DFT results

We ran DFT (r2SCAN) on an O atom (bonded to 2 Ga and 1 Zn; 3.29 Å from the defect) at an O vacancy (charge 0; the missing O was bonded to 1 In and 3 Zn; nearest metals In at 1.4 Å, Zn at 1.7 Å, Zn at 2.1 Å, Zn at 2.4 Å and Ga at 3.7 Å) in InGaZnO$_{4}$ (amorphous, quench rate = 270 K/ps) (remark: not checked against measurements; a learned potential made the glass; with the core hole its sign may differ) and found that its initial-state O 1s binding-energy shift (relative to its element's mean in the defect-free film) is -0.18 eV and its initial-state O 1s binding-energy shift (relative to the same atom without the defect) is 0.20 eV.
When gaseous InCl3(OMe2) (name: trichloro(dimethyl ether)indium) is calculated with r2SCAN-D4//ωB97X-D3(BJ) (remark: not checked against measurements), the vertical ionization energy is 10.23 eV, the adiabatic ionization energy is 9.88 eV, the vertical electron affinity is 0.28 eV, the adiabatic electron affinity is 1.64 eV and the anion vertical detachment energy is 2.74 eV.
When Cu$_\text{Zr}$ in monoclinic ZrO$_{2}$ (lowest formation energy configuration for each q) is calculated with DFT (r2SCAN) (remark: not checked against measurements), the lowest principal value of the elastic dipole (positive if it expands the crystal) (charge -3, Fermi level at the valence band top) is 4.5 eV, the middle principal value of the elastic dipole (positive if it expands the crystal) (charge -3, Fermi level at the valence band top) is 6.0 eV and the highest principal value of the elastic dipole (positive if it expands the crystal) (charge -3, Fermi level at the valence band top) is 17.5 eV.
We ran PBEsol + transition-state theory with r2SCAN vibrations on VSi2 (space group P6222) (0.2 at.% excess Si) (remark: the same calculation in r2SCAN missed its lab check on diffusion in compounds; leaves out a mechanism that could be faster; a lower path may exist) and found that its Arrhenius activation energy at 300 °C of the net-transport (not tracer) diffusivity of V (along c) is 4.48 eV, its log10 of the net-transport (not tracer) diffusivity of V in cm²/s at 100 °C (along c) is -64.1, its log10 of the net-transport (not tracer) diffusivity of V in cm²/s at 300 °C (along c) is -42.8 and its log10 of the net-transport (not tracer) diffusivity of V in cm²/s at 400 °C (along c) is -37.0.
We ran RPBE on a single Cu adatom on the Co(0001) surface alloy with 25 at.% Si in the outermost layer (remark: not checked against measurements; the added element's arrangement is assumed) and found that its hopping diffusion barrier in the easiest direction is 0.088 eV.
When dissolved Mo in NiSi (space group Pnma, No. 62) (chemical potentials bounded by the elemental phases or spontaneous vacancy formation, competing compounds not considered) is calculated with PBEsol on r2SCAN geometries (remark: not checked against measurements), the equilibrium activation energy of diffusion as an interstitial, from its most stable site (Ni-rich) is 3.56 eV and the equilibrium activation energy of diffusion as an interstitial, from its most stable site (Si-rich) is 4.74 eV.
When [Ti(H$_{3}$SiO$_{4}$)(OH)$_{3}$(H$_{2}$O)$_{2}$] in water (octahedral, singlet, ligand bound by 1 O, protonated at O ×3; ligand, in any protonation state: silicate) is calculated with ωB97M-V/SMD//B3LYP-D4 with 12 explicit outer waters, the total intrinsic atomic orbital charge on the outer waters is 0.21 e.
When Ru(PF$_{3}$)$_{3}$* → Ru(PF$_{3}$)$_{2}$* + PF$_{3}$* on Ru(0001) is calculated with harmonic transition-state theory on rev-vdW-DF2 (remark: this method missed its lab check on barriers; an earlier saddle may be higher), the log10 of the forward rate constant in s⁻¹ (200 °C) is 8.2, the log10 of the forward rate constant in s⁻¹ (300 °C) is 8.9, the log10 of the forward rate constant in s⁻¹ (400 °C) is 9.5 and the log10 of the backward rate constant in s⁻¹ (300 °C, per site at unit coverages) is 7.4.
When interstitial N$_{2}$ in a-InGaZnO with In:Ga:Zn = 3:2:1 (electron chemical potential at the CBM, N$_{2}$ gas reservoir) is calculated with HSE06 (relaxed in HSE06) (remark: a learned potential made the glass; not checked against measurements; without dispersion), the standard deviation over sites beside voids of the formation energy (charge 0) is 0.46 eV.
When one palladium atom on an unsupported 1T-ZrS$_{2}$ monolayer with two sulfur vacancies, one on each side, at the closest possible distance (adsorption site, 46-atom periodic sheet) is calculated with HSE06+rVV10 on r2SCAN+rVV10 geometries, the highest filled level relative to the vacuum (on the atom's side) is -5.19 eV and the lowest empty level relative to the vacuum (on the atom's side) is -4.89 eV.
When C$_\text{N}$ in beta-Si$_{3}$N$_{4}$ (space group P6$_{3}$/m, No. 176) (N site at Wyckoff 2c (C$_{3}$ axis), q = 0, 1 unpaired e⁻, 1×10²⁰ defects/cm³) is calculated with r2SCAN + T-matrix and Boltzmann transport (remark: this method missed its lab check; leaves out scattering by the defect's spin or reorientation; this method makes the pure crystal's conductivity far too high), the mean phonon-defect scattering rate (2 THz) is 0.093 ns⁻¹, the mean phonon-defect scattering rate (3 THz) is 0.97 ns⁻¹, the mean phonon-defect scattering rate (4 THz) is 1.5 ns⁻¹, the mean phonon-defect scattering rate (6 THz) is 20 ns⁻¹, the mean phonon-defect scattering rate (8 THz) is 23 ns⁻¹ and the mean phonon-defect scattering rate (12 THz) is 16 ns⁻¹.
When tin-doped Hf$_{0.5}$Zr$_{0.5}$O$_{2}$, monoclinic P21/c polymorph, 6.25% cation-site doping (0 GPa, Hf$_{15}$Zr$_{15}$Sn$_{2}$O$_{64}$ quasirandom supercell, single configuration) is calculated with hybrid DFT (HSE06) (remark: not checked against measurements), the computed band gap (counting any defect levels) is 5.24 eV.
We ran transition-state theory on HSE06-D3(BJ)//r2SCAN+rVV10 on the reaction O-H* + Ru(EtCp)2 → O-Ru(EtCp)* + EtCpH (Ru(EtCp)2 = bis(ethylcyclopentadienyl)ruthenium) at a full inhibitor layer of 1,3-diisopropylimidazol-2-ylidene (bound by IiPr + H* → C9H17N2*; 0.7 per nm²) on amorphous SiO$_{2}$ surface bearing 4.1 OH groups per nm² (1.45 nm² supercell, gas pressure 10 Pa) (remark: not checked against measurements; one patch of a glass that a learned potential made; the product can fall back, so it assumes a further step that takes 1 s; the slab has a lower form; with estimated vibrations) and found that its log10 of the net rate per site in s⁻¹, ignoring competing reactions (150 °C) is -19.2, its log10 of the net rate per site in s⁻¹, ignoring competing reactions (250 °C) is -17.9 and its log10 of the net rate per site in s⁻¹, ignoring competing reactions (350 °C) is -15.0.
When Vac$_\text{Ga}$ in GaAs (charge 0, spin 3/2, about C3v symmetry, nucleus: As with 4 Ga at 2.45 to 2.47 Å, 7.96 Å from the atom with the most spin, mean of 3 alike) is calculated with hybrid DFT (HSE06) (remark: the isotropic part lacks core polarization; in a test radical the isotropic part was over 25% off the all-electron value), the isotropic ⁷⁵As hyperfine coupling a is 7.50 MHz and the axial ⁷⁵As hyperfine coupling b (A∥ = a + 2b) is 4.83 MHz.
We ran r2SCAN + Boltzmann transport with electron-phonon scattering on CsCl-type NiAl (remark: this method missed its lab check) and found that its phonon-limited resistivity at 295 K is 5.29 μΩ cm and its electron mean free path at 295 K, as ρλ over the phonon-limited resistivity is 13.8 nm.
We ran DFT (LDA) on wurtzite GaN with Be on 25% of the cation sites and Hf on 25% of the cation sites (stress-free, one quasi-random Ga24Be12Hf12N48 cell) (remark: not checked against measurements) and found that its lattice constant a is 3.196 Å and its lattice constant c is 4.937 Å.